{"formula": "GdAgTe2", "sg": "P-421m", "xc": "r²SCAN", "G [GPa]": 21, "Young's modulus [GPa]": 54}
{"formula": "orthorhombic Cu3NiO6", "sg": "Cmmm", "xc": "r²SCAN", "crystal density [g/cm^3]": 5.90, "energy relative to the most stable decomposition products [meV/atom]": 107, "crystal binding energy relative to isolated atoms [eV/atom]": 3.97, "electronic density of states at the Fermi level N(E_F) [per eV per atom]": 0.19}
{"formula": "tetragonal NaSn3Se4", "sg": "I4/mmm", "xc": "r2SCAN+rVV10", "E_form [eV/atom]": -0.64}
{"formula": "monoclinic Ba8Rh2H", "sg": "C2/m", "xc": "r2SCAN+rVV10", "crystal density [g/cm^3]": 4.39, "energy relative to the most stable decomposition products [meV/atom]": 42, "crystal binding energy relative to isolated atoms [eV/atom]": 3.09, "electronic density of states at the Fermi level N(E_F) [per eV per atom]": 0.62}
{"formula": "Cd4ZnS5", "sg": "Cmc21", "xc": "HSE", "calculated minimum vertical gap between the valence and conduction bands [eV]": 2.37}
{"formula": "1T-HfS2", "xc": "HSE06+D3", "high-frequency dielectric constant ε_∞": 7.39, "lowest Γ-point optical vibrational wavenumber [1/cm]": 167, "max. Gamma-point phonon frequency (incl. LO/TO splitting) [1/cm]": 347, "lab value": "electronic permittivity 5.3 (CdI2 type, in the basal plane, 298 K, infrared reflectance)"}
{"formula": "triclinic Na2Mn3O7", "sg": "P-1", "xc": "r2SCAN+U", "mean free path at which the normalized cumulative κ_ph reaches 0.5 at 300 K in r²SCAN+U BTE calculations [nm]": 52.0, "Γ_4ph/Γ_total of heat-carrying phonons at 300 K (r2SCAN+U, BTE) [%]": 7.7, "r2SCAN+U lattice thermal conductivity at 300 K for a grain size of 50 nm, normalized to the bulk value [%]": 51}
{"formula": "PbSbTe3", "sg": "R3m", "xc": "r2SCAN+rVV10", "net spin moment [Bohr magnetons per atom]": 0.00}